Simulation summary

Compound	Case	Functional	Remark	Transition-state Si–Cl bond length for the bond being broken [Å]	Magnitude of the imaginary frequency at the transition state in the rigid-slab approximation [cm⁻¹]	Transition-state net Bader charge of the adsorbate [e]	ZPE correction to Ea,fwd [eV]
surface reaction SiHCl3_ad → SiHCl2_ad + Cl_ad on Si-terminated WSi2(112) (tetragonal phase) in the presence of 12.9 coadsorbed O per nm²	A = 1.24 nm²	rev-vdW-DF2	the surface itself rearranges; may include a further rebuilding of the surface; the barrier may be too low, as DFT didn't follow the whole path	3.07	23	-0.59	-0.06
SiH2Cl2* → SiH2Cl* + Cl* on the Si-terminated CoSi2(111) surface with 0.7 iPr-DAD/nm² preadsorbed	1.49 nm² cell, iPr-dad: 1,4-diisopropyl-1,4-diazabutadiene	rev-vdW-DF2	-	2.30	104	-0.37	-0.04